Crystal & Symmetry & Case & Functional & Remark & Result \\
\hline
3C-SiC & F$\bar{4}$3m, No. 216 & boron-for-carbon substitution (BC), 3C polytype, charge 0, spin 1/2, about C1 symmetry, nucleus: Si with 3 C at 1.87 to 1.88 Å and 1 B at 2.02 Å, 2.02 Å from the atom with the most spin & PBEsol on HSE06 geometries & the isotropic part lacks core polarization & isotropic ²⁹Si hyperfine coupling a -38.9 MHz; axial ²⁹Si hyperfine coupling b (A∥ = a + 2b) -18.4 MHz \\
SiMe3(OH) adsorbed on Si(100)-(2×1), with one Cl on each dimer atom & - & coverage 0.85 per nm², intact & rev-vdW-DF2//r²SCAN+rVV10 & not checked against measurements & adsorption energy (negative if bound) -0.28 eV \\
monoclinic HfO2 & P21/c & interstitial F next to interstitial H, net spin 1 μB at charge +1 and 0 μB at charge 0 & HISS & such values missed their lab check & relaxation energy (charge +1, from the geometry of charge 0) 1.60 eV; Huang Rhys factor (charge +1, from the geometry of charge 0) 50; effective phonon energy (charge +1, along the +1/0 configuration coordinate) 28 meV; relaxation energy (charge 0, from the geometry of charge +1) 1.79 eV; Huang Rhys factor (charge 0, from the geometry of charge +1) 53; effective phonon energy (charge 0, along the +1/0 configuration coordinate) 31 meV \\
bare TiN(100) & - & reaction CF3C2H4SH → C3H4F3S* + H* (by S-H scission, on the surface's metal atoms), 1.16 nm² cell, gas at 10 Pa & transition-state theory on r²SCAN+rVV10 & this method missed its lab check on sticking probabilities; a structure isn't fully relaxed & Arrhenius activation energy of the reaction from the adsorbed state (250 °C) 0.44 eV; log10 of the prefactor of the reaction from the adsorbed state in s⁻¹ (250 °C) 13.2; log10 of the rate constant of the reaction from the adsorbed state in s⁻¹ (250 °C) 8.9; log10 of the reverse rate constant in s⁻¹ (250 °C) 4.4; log10 of the reaction probability per collision (250 °C) -0.4 \\
gas-phase reaction YMe3 + H2O → YMe2(OH) + CH4 & - & - & PBE0-D3(BJ) & not checked against measurements; the reactants first form a complex; the barrier from the reactants' complex may be much higher & activation enthalpy at 298 K (one step, from separated reactants) -98.4 kJ/mol; activation entropy at 298 K and 1 bar (one step, from separated reactants) -140 J/(mol K) \\
thermal ALD cycle MoBr$_{4}$ / purge / SiH(CH$_{3}$)$_{3}$ / purge for Mo on Mo(110) & - & doses: 10 Pa for 2 s then 100 Pa for 10 s, with 5 s purges & a mean-field microkinetic model on RPBE//rev-vdW-DF2 (worse than guessing on published processes) & this model missed its lab check; saturation is unsure, as dense layers rebuild the surface; no growth of Mo; that may be false, as this functional puts deposition too far uphill & net Mo growth per cycle (100 °C) 0.00 atoms/nm² \\
silanol-terminated SiO$_{2}$ (α-cristobalite, (101) face) with 4.9 single ≡Si–OH sites per nm² & - & O atom (in C2H8AlHfO3; bonded to H, Al and Hf) of the adsorbed product of the step Hf-O-H* + AlMe3 → Hf-O-AlMe2* + CH4 (earlier: HfCl4 binds at O-H and loses Cl as HCl, then H2O replaces the grafted group's Cl with OH, releasing HCl (three times)), coverage 0.61 per nm² & r²SCAN+rVV10 & the product may have lower forms & bond length O-H 0.96 Å; bond length O-Al 1.91 Å; bond length O-Hf 2.07 Å; height above the adsorbate-free surface's top heavy atom 2.6 Å \\
gaseous SbBr & - & name: antimony monobromide & ωB97M-V without VV10//ωB97X-D3(BJ) & not checked against measurements & mean static electronic polarizability 9.71 Å³ \\